Computed values

When CoPSe [P2₁/c] is calculated with HISS, the conduction-band effective mass is 0.66 m_0.
We ran HSE06 on PtRaBr₅Cl [Cm] and found that its calculated band gap is 2.09 eV.